Computed values

4H-SiC, Ti–Cl defect pair (Ti_{Si}–Cl_{C}), 4H polytype, charge +2, spin 1/2, on the quasi-cubic site of C and the quasi-cubic site of Si, about Cs symmetry, nucleus: Ti with 4 C at 1.96 to 2.34 Å, 1 Cl at 2.42 Å and 1 Si at 2.62 Å, part of the defect and with the most spin
functional: r2SCAN on HSE06 geometries
remark: transition-metal guests' couplings missed their lab check; the orbital term is left out, and may be large; in a test radical the isotropic part was over 25% off the all-electron value
⁴⁷Ti anisotropic hyperfine coupling b (A∥ = a + 2b): 10.2 MHz